Calculated properties

the gas-phase ion-pair formation e⁻ + InF3(NHMe2) → InF3⁻ + HNMe2⁺ + e⁻ / B2GP-PLYP-D3(BJ)//ωB97X-D3(BJ) (remark: not checked against measurements) / thermochemical threshold energy at 0 K: 7.41 eV
gas-phase dissociative ionization e⁻ + NMe2Pr → (CH3)2NCH2CH2 + CH3⁺ + 2 e⁻, parent molecule: N,N-dimethylpropylamine / PBE0-D3(BJ)//ωB97X-D3(BJ) / thermochemical threshold energy at 0 K: 13.66 eV
the gas-phase dissociative electron attachment e⁻ + GeHI → GeI⁻ + H / B2GP-PLYP-D3(BJ)//ωB97X-D3(BJ) (remark: not checked against measurements) / thermochemical threshold energy at 0 K: 1.22 eV
gas-phase dissociative ionization e⁻ + Ru(EtCp)Me → Ru(EtCp)⁺ + CH3 + 2 e⁻ / ωB97M-V//ωB97X-D3(BJ) (remark: not checked against measurements) / thermochemical threshold energy at 0 K: 8.49 eV
the gas-phase dissociative electron attachment e⁻ + GeCl3(acac) → GeCl3 + acac⁻, acac: acetylacetonato / ωB97M-V//ωB97X-D3(BJ) (remark: not checked against measurements) / thermochemical threshold energy at 0 K: 0.26 eV
gas-phase dissociative ionization e⁻ + ZrPhCl3 → ZrPhCl2 + Cl⁺ + 2 e⁻ / PBE0-D3(BJ)//ωB97X-D3(BJ) (remark: not checked against measurements) / thermochemical threshold energy at 0 K: 18.02 eV
the gas-phase dissociative electron attachment e⁻ + As(OMe)2 → As(OMe)⁻ + OCH3 / ωB97M-V//ωB97X-D3(BJ) (remark: not checked against measurements) / thermochemical threshold energy at 0 K: 2.12 eV
the gas-phase dissociative ionization e⁻ + BH3(py) → BH2(py)⁺ + H + 2 e⁻, py: pyridine / r²SCAN-D4//ωB97X-D3(BJ) (remark: not checked against measurements) / thermochemical threshold energy at 0 K: 9.08 eV